First-principles data

crystal & space group & case & method & remark & result \\
\hline
gaseous VCl3(NHMe) & - & name: trichloro(methylamido)vanadium & CCSD(T)//ωB97X-D3(BJ) & not checked against measurements; a large triples correction; the ion is at best metastable & first adiabatic ionization energy 8.27 eV \\
a Ge vacancy near the interface of SiO2 on Si0.5Ge0.5(001) strained to Si & - & 4.9 Å into the Si0.5Ge0.5 from interface 2, at a site bonded to 2 Ge + 2 Si & HSE06 & one site in one model; not converged with the cell's size; this method missed its lab check & E$_{T}$,vert(0→-1) − E$_{V}$(Si$_{0.5}$Ge$_{0.5}$) 0.33 eV; E(q = -1, geometry of q = 0) − E(q = -1, relaxed geometry) 0.16 eV; E$_{T}$,vert(-1→0) − E$_{V}$(Si$_{0.5}$Ge$_{0.5}$) 0.01 eV; E(q = 0, geometry of q = -1) − E(q = 0, relaxed geometry) 0.16 eV; ΔQ (0/-1) 2.5 amu^½ Å \\
pristine α-Al$_{2}$O$_{3}$(0001) & - & surface Al atom (bonded to 6 O; 0.7 Å below the adsorbate-free surface's top heavy atom) beside reacted SiMe2Cl2 (split into C2H6ClSi (on O) and Cl (on Al)), adsorbate coverage of 0.73 per nm² & HSE06 ΔSCF on r2SCAN+rVV10 geometries & its lab check passed, but had no case like this; other products may be lower & Al 2p3/2 BE shift from the substrate signal 0.07 eV \\
a 5-layer stack of MoSe2 in AbA BcB CaC BcB AbA stacking & - & sites lettered from the bottom, anions in capitals & LDA & not checked against measurements & separation of the closest atomic planes of layers 1 and 2 (numbered bottom to top) 3.038 Å; separation of the closest atomic planes of layers 2 and 3 (numbered bottom to top) 3.046 Å; separation of the closest atomic planes of layers 3 and 4 (numbered bottom to top) 3.046 Å; separation of the closest atomic planes of layers 4 and 5 (numbered bottom to top) 3.038 Å \\
amorphous In-Ga oxide (In:Ga = 3:1) & - & 13 O atoms (those within 4 Å of the defect) at an O vacancy (charge 0; the missing O was bonded to 3 In and 1 Ga; nearest metals In at 1.7 Å, In at 2.0 Å, Ga at 2.4 Å, In at 2.7 Å and In at 3.6 Å) & r2SCAN & not checked against measurements; a learned potential made the glass & mean O 1s binding energy shift in the initial-state approximation, relative to the same atoms without the defect 0.02 eV \\
V_O defect in amorphous Ga-Sn oxide, Ga/Sn = 1/1 & - & average of 5 sites, O surrounded by 1 Ga + 2 Sn & HSE06 & a learned potential made the glass; not checked against measurements; the RPA puts such levels lower in energy; some of its traps are shallow in r2SCAN, and may ionise in a larger cell; at some sites another trap is over 1 eV lower & transition level (2+/0) below E$_{c}$ 0.22 eV; (+2/0) charge transition level below the conduction band minimum, after any downhill hop in each charge state 0.13 eV; E$_{CBM}$ − E(+2/0) with both charge states at the same site 0.45 eV \\
regular Si-O bond in the near-interface region of SiO$_{2}$ on the polar surfaces of the 4H polytype of SiC & - & 1.7 Å into the amorphous SiO2 from interface 1, the Si face, (0001), of 4H-SiC against SiO2, total charge 0, reaction: among the atoms of Si-O + HF, a step that breaks F-H and forms Si-F and O-H & r2SCAN + transition-state theory with a kT/h prefactor & one path at one site in one model; a more direct path may be much lower; not checked against measurements & log10(k$_{f}$/s⁻¹) with zero-point energy correction at 125 °C 0.0; log10(k$_{f}$/s⁻¹) with zero-point energy correction at 400 °C 5.5 \\
amorphous In-Ga oxide (In:Ga = 2:1) & - & Ga atom (bonded to 5 O; 2.99 Å from the defect) at interstitial H (charge +1; as a hydroxyl; nearest metals In at 2.6 Å, In at 2.6 Å, In at 2.8 Å, Ga at 2.8 Å and Ga at 3.0 Å) & r2SCAN & not checked against measurements; a learned potential made the glass; without the cell's charged background, about 0.2 eV higher per unit of positive charge; with the core hole its sign may differ & Ga 1s XPS binding energy shift (initial-state approximation) referenced to the mean of all Ga sites in the defect-free film 0.18 eV; initial-state Ga 1s core-level binding energy shift relative to the same atom in the defect-free structure 0.10 eV \\
zircon-type HfSiO$_{4}$ & - & pair made of a phosphorus atom occupying a silicon lattice site and a hydrogen interstitial (P$_{Si}$–H$_{i}$), charge state 0 & r2SCAN & such values missed their lab check & initial-state O 1s core-level binding energy shift relative to the pristine crystal, averaged over 2 atoms at 1.7 Å from the defect center (lower value of 2 inequivalent site types at that distance) 0.26 eV; initial-state chemical shift of the oxygen 1s binding energy, referenced to the perfect lattice, for the atom with the higher value of 2 distinct kinds lying 1.7 Å from the centre of the defect 0.36 eV; initial-state O 1s core-level shift ΔE$_{B}$ with respect to the perfect crystal for the atom at 2.4 Å from the defect centre -0.06 eV; initial-state O 1s core-level shift ΔE$_{B}$ with respect to the perfect crystal for the atom at 2.6 Å from the defect centre 0.03 eV; initial-state Si 2p core-level shift ΔE$_{B}$ with respect to the perfect crystal for the atom at 2.7 Å from the defect centre 0.13 eV; initial-state O 1s core-level shift (CLS) in binding energy vs. pristine bulk, mean over 2 atoms 2.8 Å from the defect centre 0.00 eV \\
Zn4SeS3 & P-43m & Ge on S's site, an ordered alloy & DD-RSH-CAM & - & double acceptor level (-/2-) above E$_{v}$ 3.06 eV; double acceptor level (-/2-) below E$_{c}$ 0.65 eV \\
exit-channel complex of the protolysis SiH$_{2}$I$_{2}$(g) + CH$_{3}$C(O)OH(g) → SiH$_{2}$IOC(CH$_{3}$)(O)(g) + HI(g) & - & calculated as a singlet & ωB97X-D3(BJ) & - & molar entropy at 298 K and 1 bar referenced to the isolated reactants -132.8 J/(mol K); Hirshfeld charge of the first reactant fragment 0.10 e \\
amorphous In-Zn-O with In:Zn = 5:1 & - & O atom (bonded to 4 In; 3.15 Å from the defect) (the higher in shift of 2 such) at an O vacancy (charge 0; the missing O was bonded to 3 In and 1 Zn; nearest metals In at 2.1 Å, Zn at 2.1 Å, In at 2.1 Å, In at 2.4 Å and In at 3.8 Å) & r2SCAN & not checked against measurements; a learned potential made the glass; it may ionize in a larger cell; with the core hole its sign may differ & O 1s XPS binding energy shift (initial-state approximation) referenced to the mean of all O sites in the defect-free film 0.17 eV; initial-state O 1s core-level binding energy shift relative to the same atom in the defect-free structure 0.22 eV \\
rutile SnO$_{2}$ & No. 136 & nickel atom occupying a tin lattice site (Ni$_{Sn}$), charge +1, spin 1/2, about C2v symmetry, nucleus: Sn with 6 O at 2.06 to 2.09 Å, 4.89 Å from the atom with the most spin, mean of 4 alike & DD-PBE0 on HSE06 geometries & - & net unpaired spin inside the atomic Voronoi polyhedron 0.000 electrons \\
process PtBr$_{2}$(CO)$_{2}$(g) + e⁻ → PtBr(CO)$_{2}$(g) + Br⁺(g) + 2e⁻ & - & - & CCSD(T)//ωB97X-D3(BJ) & not checked against measurements & 0 K thermochemical limit for the reaction 14.54 eV \\
gaseous GaCl3(PMe3) & - & name: trichloro(trimethylphosphine)gallium & binary-encounter-Bethe (BEB) theory on G0W0 levels//ωB97X-D3(BJ) & not checked against measurements & electron-impact total ionization cross section (TICS) at 12 eV 0.804 Å²; electron-impact total ionization cross section (TICS) at 15 eV 3.88 Å²; electron-impact total ionization cross section (TICS) at 20 eV 9.95 Å²; electron-impact total ionization cross section (TICS) at 30 eV 18.2 Å²; electron-impact total ionization cross section (TICS) at 50 eV 24.6 Å²; electron-impact total ionization cross section (TICS) at 70 eV 25.6 Å² \\
bare MgO(100) surface & - & surface Mg atom (bonded to 5 O, and to N of the adsorbate; 0.1 Å above the adsorbate-free surface's top heavy atom; Mg-O 2.03 to 2.31 Å, Mg-adsorbate N 2.45 Å) beside intact adsorbed W(NtBu)2(NMe2)2, adsorbate coverage of 0.57 per nm² & r2SCAN on r2SCAN+rVV10 geometries & - & initial-state Bader charge of Mg (no core hole) 1.68 e; QTAIM charge of Mg in the presence of the core hole, including the hole's charge 2.25 e \\